Within PET-OMat-S (machine-learned potential), SnNa₂I₄ (#65) is found to have a bulk modulus B0 of 11 GPa. Within DFT (r2SCAN), OsBeSi (#107) is found to have a length of lattice vector a of 2.990 Å and a c of 7.596 Å. Cd substituting for Al in Rh3Al (P4/mbm) (1 in 8) was studied in MACE-MPA-0 (machine-learned potential), where its ΔE_sub equals 2.76 eV. Within DFT-PBEsol, a (101)-oriented surface of CuAu-type IrNb (9.1 Å film) (remark: doubtful: the cells may differ in a second way, such as a distortion that only some of them made, so their differences needn't come from the stated change) is found to have an E_surf of 2.62 J/m². Within DFT (r2SCAN), Mn substituting for Ta in M-YTaO4 (C2/c) (1 in 4) is found to have a ΔE_sub of 6.10 eV. CdSn₂SeTe₂ (#5) was studied in hybrid DFT (HSE06), where its average DOS within approximately ±0.4 eV of the Fermi level equals 0.122 states/eV per atom. A (010)-oriented surface of AlAu₄Pd (#38) (4.0 Å film) was studied in DFT (LDA), where its work function φ equals 5.10 eV. A neutral O monovacancy (v(O)) (next to 1 Nb) in Mo₂NbVO₁₀ (#99) (28-atom cell) was studied in DFT-PBEsol, where its average DOS within approximately ±0.4 eV of the Fermi level equals 0.377 states/eV per atom, its DOS spin polarization near EF equals -4.28 %, its total magnetic moment per cell equals 0.666 μB and its max. atomic spin moment ms equals 0.351 μB. A neutral C monovacancy (V(C)) (site 2 of 2) in Y₈C₄Bi (#12) (26-atom cell) was studied in hybrid DFT (HSE06), where its average DOS within approximately ±0.4 eV of the Fermi level equals 0.637 states/eV per atom. Within r2SCAN-L, a neutral C monovacancy (v(C)) (site 5 of 5) in VWNb₃C₅ (#160) (40-atom cell, from the pure elements) (remark: doubtful: it includes the strain energy of another functional's geometry) is found to have a defect formation energy of -0.44 eV. Fr2MgH4 (I4/mmm) was studied in r2SCANh, where its computed largest energy gap near the Fermi level equals 3.833 eV and its computed E_gap (HOMO-LUMO) equals 3.833 eV. Within DFT (r2SCAN), a (100)-oriented surface of ReCs₂FBr₅ (#107) (14.9 Å film) (remark: not the ground state) is found to have a net magnetic moment μ of 0.33 μB/atom.